Simulation summary

Within DFT (r2SCAN), ThIrBC (P4/nmm, #129) is found to have an ε′(633 nm) of 6.7 and an ε″(633 nm) of 18.
LiAcOS (P4/nmm, #129) was studied in DFT (r2SCAN), where its Ac 6d orbital occupancy per atom equals 1.3, its centroid of the occupied Ac 6d PDOS (E<sub>VBM</sub> = 0) equals -2.10 eV, its Ac 5f orbital occupancy per atom equals 0.5, its centroid of the occupied Ac 5f PDOS (E<sub>VBM</sub> = 0) equals -1.55 eV, its O 2p orbital occupancy per atom equals 4.6 and its centroid of the occupied O 2p PDOS (E<sub>VBM</sub> = 0) equals -1.69 eV.
Sr<sub>3</sub>IrSn<sub>3</sub> (C2/m, #12) was studied in DFT (r2SCAN), where its heat of formation equals -0.69 eV per atom.
Within DFT (r2SCAN), α-PdBi<sub>2</sub> (C2/m, #12) is found to have an average Bader volume per Pd atom of 19.2 Å³ and an average Bader volume per Bi atom of 28.9 Å³.
Within DFT (r2SCAN), Ba<sub>5</sub>Au<sub>2</sub>In (I4/mcm, #140) is found to have a Ba 5p orbital occupancy per atom of 6.0, a centroid of the occupied Ba 5p PDOS (E<sub>F</sub> = 0) of -14.50 eV, an Au 5d orbital occupancy per atom of 9.8, a centroid of the occupied Au 5d PDOS (E<sub>F</sub> = 0) of -4.69 eV, an In 5s orbital occupancy per atom of 1.7 and a centroid of the occupied In 5s PDOS (E<sub>F</sub> = 0) of -4.94 eV.
TiNbSnB (P-6m2) was studied in DFT (r2SCAN), where its 3d-projected local density of states at the Fermi level per eV per titanium atom equals 0.63, its 4d-projected local density of states at the Fermi level per eV per niobium atom equals 0.49, its 5s-projected local density of states at the Fermi level per eV per tin atom equals 0.013, its 5p-projected local density of states at the Fermi level per eV per tin atom equals 0.15 and its 2p-projected local density of states at the Fermi level per eV per boron atom equals 0.048.
Within DFT (r2SCAN), NaLi<sub>3</sub>Zn<sub>4</sub>F<sub>12</sub> (Im-3, #204) is found to have an E above hull of 34 meV/atom, an atomisation energy per atom of 3.89 eV per atom and a density of 4.11 g/cm³.
Sr2FeSnO6 (P4/mmm) was studied in r²SCAN+U, where its net magnetization equals 0.37 T and its spin polarization P at the Fermi energy equals 100 %.
lithium hexathiohypodiphosphate (Li<sub>4</sub>P<sub>2</sub>S<sub>6</sub>) (P-3m1, #164) was studied in DFT (r2SCAN), where its B/G equals 1.39, its v<sub>l</sub> equals 5.78 km/s, its transverse speed of sound equals 3.50 km/s, its average sound velocity equals 3.87 km/s, its Debye temperature equals 442 K and its glass limit of κ<sub>lat</sub> equals 1.0 W m⁻¹ K⁻¹.
Within DFT (r2SCAN), NiAu<sub>5</sub> (C2/m, #12) is found to have a shortest Ni–Au distance of 2.64 Å and a first-neighbor distance r(Au–Au) of 2.79 Å.
Within r²SCAN+rVV10, BaN (Cmmm, #65) is found to have a Ba 5p orbital occupancy per atom of 6.0, a centroid of the occupied Ba 5p PDOS (E<sub>F</sub> = 0) of -13.87 eV, a N 2p orbital occupancy per atom of 3.7 and a centroid of the occupied N 2p PDOS (E<sub>F</sub> = 0) of -5.26 eV.
Within DFT (r2SCAN), the 193Ir Mössbauer effect in BaIr<sub>2</sub>In<sub>2</sub> (I4/mmm, #139) is found to have an Ir isomer shift relative to Ir metal of 1.21 mm/s.